First-principles data

Compound	Method	Remark	Reaction energy with each species adsorbed separately [eV]
the reaction CCHCHC(C)C* → CCHCHCC* + C* on Ru(0001)	RPBE//rev-vdW-DF2	not checked against measurements	-0.24